formula & symmetry & method & remark & mixing energy relative to Ag₂As₂S₃Te₃ and Ag₂As₂S₃Se₃ in the Cm structure [meV/atom] \\
\hline
Ag₂As₂S₃TeSe₂ & Cm & PBE+rVV10L & doubtful: it includes the strain energy of another functional's geometry & 4.919 \\